AgBa2CuF2Te2 [P-4m2] by SCAN+rVV10 → calculated widest band gap in the vicinity of the Fermi level 1.659 eV, calculated HOMO-LUMO gap 1.659 eV
Br4I2PdRb2 [I4/mmm] by RS-DDH → calculated widest band gap in the vicinity of the Fermi level 1.303 eV, calculated HOMO-LUMO gap 1.303 eV
I3SbZn3 [Pm], point defect Ge_Sb, 1/4 substitution by HSE06 hybrid DFT → calculated widest band gap in the vicinity of the Fermi level 1.230 eV, calculated HOMO-LUMO gap 0.000 eV
Al2Ga3InP6 [C2], point defect In_Al^0, cell size N_atoms = 36 by DFT (PBEsol) → calculated widest band gap in the vicinity of the Fermi level 1.462 eV, calculated HOMO-LUMO gap 1.462 eV